DFT results

[LDA] bilayer WSSe along the AbA BcB → AbA CaC sliding path (bottom layer Se-W-S, top layer S-W-Se, read upward), at -2% biaxial strain, sites lettered from the bottom, anions in capitals (remark: not checked against measurements): energy of a shear domain wall (Frenkel-Kontorova model) = 1.170 eV/nm, energy of a tensile domain wall (Frenkel-Kontorova model) = 1.829 eV/nm, width of a tensile domain wall (Frenkel-Kontorova model) = 6.40 nm